Calculated properties

Hf2PdAl3 in R-3m
functional: WC
density of states within about 0.4 eV of the Fermi energy: 0.797 states/eV per atom